silicon (100) surface in the 2×1 reconstruction with one fluorine atom at each end of every dimer, etch step (*Si)CF3 + HF(g) → *SiF + CHF3(g) (HF breaking the last C-Si back bond; once the site has reacted with 2 F2; C in place of the reacting Si atom), periodic slab with a lateral area of 1.18 nm² by transition-state theory on rev-vdW-DF2//r²SCAN+rVV10 (remark: r2SCAN+rVV10 missed its lab check on barriers) → log10(r/s⁻¹) for barrier crossing per vacant site from the gas at 1 Torr and 25 °C -20.6, log10(r/s⁻¹) for barrier crossing per vacant site from the gas at 1 Torr and 250 °C -10.3, log10(r/s⁻¹) for barrier crossing per vacant site from the gas at 1 Torr and 600 °C -4.8, decadic logarithm of the barrier-crossing rate constant in s⁻¹ from the adsorbed state at 25 °C -15.4, decadic logarithm of the barrier-crossing rate constant in s⁻¹ from the adsorbed state at 250 °C -3.3, decadic logarithm of the barrier-crossing rate constant in s⁻¹ from the adsorbed state at 600 °C 3.0